[GGA-PBEsol] tetragonal Hf₄NiAl (P4/mcc, #124), (101) slab, film thickness 8.1 Å: surface energy = 2.0 J/m²
[PBEsol+DMFT] orthorhombic LaCrSe₃ (Pnma, #62), (010) slab, film thickness 3.9 Å: largest lasting moment of a d shell in the paramagnet = 2.909 μB, largest instantaneous moment of a d shell = 3.241 μB
[PET-OMat-S (machine-learned potential)] TaNbWMo (Cmm2), neutral Nb-on-Mo antisite, 36-atom cell, from the pure elements: defect formation energy = 0.2 eV
[r²SCAN] tetragonal Sc₅Pd₄Au (P4/mmm, #123): energy of formation = -0.9 eV per atom
[r²SCAN] tetragonal Mn₂Fe₃Pd₃Ni₂ (P4mm, #99), (110) slab, film thickness 5.7 Å (remark: not the ground state): density of states within about 0.2 eV of the Fermi level = 0.521 states/eV per atom, largest spin moment on one atom = 4.469 μB
[HSE] hexagonal VPt₃ (P6₃/mmc, #194), (0001) slab, film thickness 6.7 Å: net moment = 0.4 μB per atom
[rev-vdW-DF2] hexagonal AuInBi (P6₃mc, #186), (112̄0) slab, film thickness 4.5 Å (remark: doubtful: it includes the strain energy of another functional's geometry): surface energy = 0.6 J/m²
[GGA-PBEsol] monoclinic AuCuNi₃Sn₂ (Cm, #8), (010) slab, film thickness 9.8 Å: density of states within about 0.2 eV of the Fermi level = 0.683 states/eV per atom
[r²SCAN] tetragonal SmTiGe (I4/mmm, #139), (100) slab, film thickness 4.0 Å (remark: doubtful: the cell isn't fully relaxed): work function = 3.0 eV
[SevenNet-0 (machine-learned potential)] tetragonal Pd₂Ge (I4/mmm, #139) (remark: doubtful: it relaxed to a cell whose proportions differ from the given one's by over 8%): volume = 17 Å³ per atom
[r²SCAN] monoclinic Ru₅Rh (C2/m, #12), (100) slab, film thickness 4.7 Å: work function = 4.6 eV
[HSE] monoclinic Au₂CuSn₄ (C2/m, #12), (001) slab, film thickness 11.7 Å: work function = 4.3 eV